hydrogenated amorphous silicon nitride (SiN:H) with 20% H (modelled as Si44N62H26), one Xe atom by r2SCAN+rVV10 (remark: not checked against measurements; the glass is a bond-switching model; in some cells counted from a lower form of the glass) => E(host + gas) − E(host) − E(free gas) at the most stable site (median of 5 cells) 0.78 eV, ΔE_sol with ZPE (most stable site, relative to the free gas, < 0 if bound, median of 5 cells) 0.79 eV
reactant complex of the gas-phase oxygen transfer MoI4 + N2O → MoOI4 + N2, triplet by ωB97X-D3(BJ) => entropy change from the isolated reactants at 298 K and 1 bar -110.8 J/(mol K), Hirshfeld charge of the first reactant fragment 0.00 e, total spin population on the atoms of the first reactant 2.00
(0001)-oriented alpha-quartz SiO₂ substrate with 9.7 geminal surface hydroxyls per nm², ordered monolayer of the silanetriol C6H7F9O3Si (O-H* + R-Si(OH)3 → O-Si(OH)2R* + H2O, R = 1H,1H,2H,2H-perfluorohexyl), 2.44 molecules per nm², 1 per cell by rev-vdW-DF2 (remark: not checked against measurements; the silanes aren't cross-linked) => average reaction energy per adsorbate (uncoated surface and gas as reference, negative = favourable) -0.86 eV, ΔE_rxn per unit area (vs uncoated surface + gas, negative if exothermic) -2.1 eV/nm²
aqueous [CrO3Cl]⁻, tetrahedral, singlet by B3LYP-D4/C-PCM with no outer waters => zero-point vibrational energy 29.0 kJ/mol, number of atoms coordinated to Cr 4
single S_Ru defect on a site 3.9 Å under the stepped (101̄5) surface of Ru by rev-vdW-DF2 (remark: this method missed its lab check on pure metals) => substitution energy of S for Ru (S referenced to gas-phase H₂S minus H₂, Ru to solid Ru) 1.72 eV
In-Ga-Zn oxide (amorphous, 10:1:1 metal atomic ratio), O atom (bonded to 3 In and 1 Zn; 2.68 Å from the defect) at interstitial H (charge -1; as a hydroxyl; nearest metals In at 2.5 Å, In at 2.8 Å, In at 2.8 Å, Ga at 2.8 Å and Zn at 2.9 Å) by DFT-r2SCAN (remark: such values missed their lab check; a learned potential made the glass; it may ionize in a larger cell; metals trap two of the electrons, and in HSE06 such forms are almost never as stable as charge +1; includes a lasting rearrangement of the glass) => ¹⁷O C_Q 2.25 MHz, electric field gradient asymmetry parameter 0.03
zinc-blende ZnSe [F-43m], Cl on Se's site by HSE06 + a hydrogenic model with r2SCAN's band mass (remark: the host's gap may be too narrow; this method missed its lab check) => (+1/0) thermodynamic transition level above the valence band edge 2.40 eV, (+1/0) thermodynamic transition level below the conduction band edge 0.02 eV [expt.: ZnSe (F-43m): defect level below the conduction band = 26.9 meV (for Cl, donor), defect level below the conduction band = 26.9 meV (for Cl, donor, Se site)]
CH₂CCCCH₂(ads) → CH₂CC(ads) + CH₂C(ads) on ScSi(010) (Sc/Si termination, cell axes c < a < b) by rev-vdW-DF2 (remark: this method missed its lab check) => intrinsic activation energy of the surface step, from the adsorbed reactant 1.30 eV, transition-state energy relative to the gas-phase reactant -2.09 eV
adsorbate-free Cu (111) facet, O atom (in CH3O; bonded to C, and to 3 Cu of the surface) of reacted Ge(OMe)4 (split into C3H9GeO3 (on Cu) and CH3O (on Cu)), coverage 1.14 per nm² by RPBE ΔSCF on r2SCAN+rVV10 geometries (remark: its lab check passed, but had no case like this; other products may be lower) => O 1s binding energy (referenced to the Fermi level, calibrated to one measured line) 530.96 eV
amorphous InGaZnO4 of low density (4.75 g/cm³), O atom (bonded to 4 Zn; 2.68 Å from the defect) at an O vacancy (charge 0; the missing O was bonded to 2 In and 1 Zn; nearest metals In at 2.1 Å, In at 2.2 Å, Zn at 2.5 Å, Zn at 2.8 Å and Zn at 3.6 Å) by DFT-r2SCAN (remark: not checked against measurements; a learned potential made the glass; with the core hole its sign may differ) => ΔE_B(O 1s, initial state) with respect to the pristine-film O average 0.46 eV, initial-state O 1s core-level shift (CLS) from the same atom's binding energy in the pristine structure 0.56 eV
Al(CH3)2Cp adsorbed on Al-terminated Al3Ta(110) by rev-vdW-DF2 (remark: this method missed its lab check on binding energies; some starts fell apart, so it may be short-lived) => adsorption free energy in the harmonic approximation at 200 °C and 10 Pa -0.02 eV, adsorption free energy in the harmonic approximation at 300 °C and 10 Pa 0.29 eV, adsorption free energy in the harmonic approximation at 400 °C and 10 Pa 0.59 eV
NF₃ adsorbed on Cl-terminated Si(100)-(2×1) with one Cl per dimer atom, coverage 0.85 per nm², reacted: split into N (on Si) and 3 × F (on Si), 3 F-N bonds opened by r2SCAN+rVV10 (remark: not checked against measurements; other products may be lower) => reactive adsorption energy relative to the gas-phase molecule (negative = exothermic) -9.54 eV
zincblende GeSi, Er-on-Ge substitution by DFT-HSE06 (remark: not converged with the cell's size; a charge may not be stable; not checked against measurements) => ZPL (e⁻ capture at q = 0) 0.85 eV, d_FC (electron capture, initial charge state 0) 0.27 eV, average phonon energy for electron capture in charge state 0 23 meV, lower-bound estimate of the Huang–Rhys parameter S for electron trapping in charge state 0 12.2, classical barrier height E_b for radiationless electron capture at defect charge 0 0.30 eV, emission maximum assuming radiative electron capture by a center of charge 0 0.57 eV
SiO₂ film on the Si(001) substrate, Si dangling bond (backed by three O) with added F (charge 0; 2.9 Å into the amorphous SiO2 from the interface; nearest its centre are F at 0.8 Å, Si at 0.8 Å and O at 2.0 Å) in a stack by PBEsol on HSE06 geometries (remark: atoms' shifts narrowly missed their lab check; one small model of the interface) => defect-induced initial-state ΔE_B(Si 2p) for one atom at a distance of 0.8 Å from the defect center 0.80 eV, defect-induced O 1s BE shift without final-state effects (mean of 2 atoms 2.0 Å from the defect center, lower signed value of the 2 site types there) 0.23 eV, defect-induced ΔE_B(O 1s) (initial state, one atom 2.0 Å from the defect center, higher of 2 distinct values there) 0.28 eV, defect-induced initial-state ΔE_B(Si 2p) for one atom at a distance of 3.4 Å from the defect center 0.12 eV, defect-induced initial-state ΔE_B(O 1s) for one atom at a distance of 3.4 Å from the defect center 0.13 eV, defect-induced initial-state ΔE_B(Si 2p) for one atom at a distance of 3.5 Å from the defect center 0.12 eV
In-Ga-Zn oxide (amorphous, 2:3:1 metal atomic ratio), O atom (bonded to 2 In, 1 Ga and 1 Zn at 1.96 to 2.31 Å), defect-free, quenched sample 2 by DFT-r2SCAN (remark: such values missed their lab check; a learned potential made the glass) => ¹⁷O C_Q 2.94 MHz, electric field gradient asymmetry parameter 0.43
Mo(100) + 20.2 F/nm² (adsorbed on the bare surface), reaction 1/2 F2(g) → F(surface), 0.79 nm² cell by r2SCAN+rVV10 (remark: this method missed its lab check; a rebuilt layer, which a real surface needn't reach; r2SCAN+rVV10's magnetism here may be an artefact) => coverage-averaged reaction energy, 0 → this coverage -3.95 eV, coverage-averaged reaction energy, 15.2 nm⁻² → this coverage -3.09 eV
organosilicate glass (SiCOH) with one methyl group to each Si (modelled as Si22C22O33H66), one CO2 molecule, at one cell's lowest site, centred 2.42 Å from the nearest atom of the undisturbed glass, closest contact O to H 2.48 Å by rev-vdW-DF2 on r2SCAN+rVV10 geometries (remark: not checked against measurements; the glass is a bond-switching model) => solution energy E_sol (gas-phase reference, negative = bound) -0.32 eV
Cu2O(100) with 5.6 bridging OH per nm² (a model of copper's native oxide) versus methylated amorphous SiO2 (a model of SiOCH), with 2.8 Si-CH3 and 1.4 OH per nm², initial uptake of bis(ethylcyclopentadienyl)ruthenium after the inhibitor butylphosphonic acid (100 Pa; a full layer wherever it stays), precursor at 10 Pa by transition-state theory on optB88-vdW//r2SCAN+rVV10 (no better than guessing on published processes) (remark: r2SCAN+rVV10 missed its lab check on sticking probabilities; first steps on ideal surfaces, not a film's selectivity; one patch of a glass that a learned potential made; the slab may have a lower form; this approach missed its lab check on selectivity; uptake on oxidised Cu is rough) => decades of uptake selectivity, oxidised Cu over SiOCH, at 150 °C -81.2, decades of uptake selectivity, oxidised Cu over SiOCH, at 250 °C -65.8, decades of uptake selectivity, oxidised Cu over SiOCH, at 350 °C -55.2
amorphous Al2O3, one N2 molecule, at one cell's lowest site, centred 2.38 Å from the nearest atom of the undisturbed glass, closest contact N to Al 2.24 Å by r2SCAN on r2SCAN+rVV10 geometries (remark: not checked against measurements; a learned potential made the glass; for the intact gas, which may also react with the glass) => solution energy E_sol (gas-phase reference, negative = bound) 0.90 eV
hydrolysis of the Si–O bond in the SiO₂ cluster model Si(OH)₃-OSi(OH)₃ by H2O in aqueous solution, no further explicit waters, etchant at 1 mol/L, associative path by B3LYP-D4/C-PCM (remark: this method missed its lab check) => increase in Gibbs energy at 25 °C across the pair of points setting the barrier in ωB97M-V 138.3 kJ/mol
In-Ga-Zn oxide (amorphous, 5:1:6 metal atomic ratio), In atom (neighbours O at 2.03, 2.04, 2.14, 2.26 and 2.33 Å; nearest metal Zn at 2.93 Å; 2.46 Å from the defect) at an O vacancy holding one H (charge 0; as H on metal; the missing O was bonded to 3 In and 1 Zn; nearest metals Zn at 1.9 Å, In at 2.5 Å, Zn at 2.6 Å, In at 2.6 Å and In at 2.8 Å) by HSE06 on r2SCAN geometries (remark: a learned potential made the glass; the structure isn't a minimum in HSE06; it may ionize in a larger cell; this form is never the stable one in HSE06) => s-orbital spin population in the atom's PAW sphere 0.008 electrons, p-projected spin density integrated over the atomic PAW sphere 0.004 electrons, d contribution to the atomic spin moment inside the PAW sphere 0.000 electrons
[PbF(OH)(H₂O)₂] in water, seesaw, singlet by B3LYP-D4/C-PCM with 12 explicit outer waters => mean Pb–F bond distance 2.324 Å, mean Pb–O(hydroxo) distance 2.270 Å, d_avg(Pb–OH₂) 2.639 Å, no. of H-bonds donated to outer H₂O 4, total number of HBs accepted from the outer solvating waters 6
rutile TiO2 with 1 N for O and 1 interstitial H in 8 formula units, lowest arrangement found, stress-free, space group Cm, the ideal rutile cell's axes a ≤ b, single domain at 0 K and fixed strain by r2SCAN+rVV10 with PBEsol's Born charges and ε∞ (remark: this method missed its lab check; a very soft mode makes the permittivity uncertain along one axis; undoped rutile TiO2 comes out much too soft) => lowest principal static dielectric constant 141, principal static dielectric constant ε_2 (ε_1 ≤ ε_2 ≤ ε_3) 186, ε_static (largest eigenvalue) 295
amorphous HfO₂ with 6.7 OH groups/nm², surface O atom (bonded to 3 Hf; 3.9 Å below the adsorbate-free surface's top heavy atom) beside intact adsorbed HfCp(NMe2)3, coverage 0.84 per nm² by PBEsol ΔSCF on r2SCAN+rVV10 geometries (remark: its lab check passed, but had no case like this; one small patch, and a learned potential made the glass; at best metastable, as a reacted form is lower; a bond of the surface opens) => O 1s BE (vs. E_vac of the adsorbate-free surface, one-point calibration to experiment) 534.41 eV, E_B(O 1s) − E_B(substrate O 1s) -0.10 eV
amorphous Si₃N₄ surface with 4.3 NH₂ nm⁻² and 4.3 NH nm⁻², reaction N-H* + HfCpCl3 → N-Hf(C5H5)Cl2* + HCl (HfCpCl3 = trichloro(cyclopentadienyl)hafnium), 1.16 nm² cell by ωB97M-V//r2SCAN+rVV10 (remark: not checked against measurements; its edge-sharing tetrahedra may be unusually reactive; one patch of a glass that a learned potential made; the adsorbed by-product has given its proton to another atom; the slab has a lower form) => reaction energy to the adsorbed products, relative to the separated reactants -1.04 eV, energy required to desorb the gaseous product 0.63 eV
1L-NbOBr₂ in the NbOI₂-type phase, at -2% strain along the halogen-bridged axis with the other axis held, relaxed from a polar start by DFT-r2SCAN (remark: the same calculation in r2SCAN+rVV10 missed its lab check) => polar displacement of the metals along the metal-oxygen chain axis 0.130 Å
B1 MgO, K incorporated on the Mg sublattice (KMg), charge -1, no free-carrier scattering by r2SCAN + T-matrix and Boltzmann transport (remark: this method missed its lab check on dopants that give free carriers; the defect's scattering is probably a little low) => n_defect for a 10% reduction in κ_L at room temperature 3.4e+19 per cm³, n_defect for a 50% reduction in κ_L at room temperature 6.6e+20 per cm³
gas-phase reaction ZnH(nPr) → ZnH2 + propene by ωB97M-V//PBE0-D3(BJ) (remark: not checked against measurements) => reaction enthalpy ΔH_r at T = 298 K 91.6 kJ/mol, reaction free energy at 298 K and 1 bar 52 kJ/mol, reaction free energy at 500 K and 1 bar 24 kJ/mol, reaction free energy at 700 K and 1 bar -3 kJ/mol
the gas-phase dissociative ionization e⁻ + HfHF3 → HfHF2⁺ + F + 2 e⁻ by PBE0-D3(BJ)//ωB97X-D3(BJ) (remark: not checked against measurements) => thermochemical threshold at 0 K 14.67 eV
SiCl₂I₂ adsorbed on the Co/Si-terminated CoSi(100) surface by rev-vdW-DF2 (remark: an adsorbed state has a lower form, perhaps behind a barrier) => ΔZPVE on adsorption 0.01 eV, net atoms-in-molecules (AIM) charge of the adsorbate 0.08 e, ΔΦ upon adsorption (1 adsorbate per 1.17 nm²) -0.50 eV, maximum harmonic vibrational wavenumber of the adsorbate 563 cm⁻¹
wurtzite GaN [P63mc], interstitial F, charge 0, spin 1/2, about Cs symmetry, nucleus: Ga with 4 N at 1.96 to 1.97 Å, 2.63 Å from the atom with the most spin by DFT-HSE06 (remark: this charge is never the stable one; the isotropic part lacks core polarization) => ⁶⁹Ga principal hyperfine coupling constant (smallest in magnitude) -35.2 MHz, intermediate-magnitude principal value of the ⁶⁹Ga hyperfine tensor -37.6 MHz, ⁶⁹Ga A-tensor eigenvalue of largest magnitude -38.8 MHz
B-doped layered hexagonal Ga₀.₇₅Sc₀.₂₅N (16.7% of cation sites, layers held flat), stress-free, one quasi-random Ga28Sc12B8N48 cell by DFT-PBEsol (remark: not checked against measurements) => lattice parameter a 3.269 Å, c-axis lattice constant 4.854 Å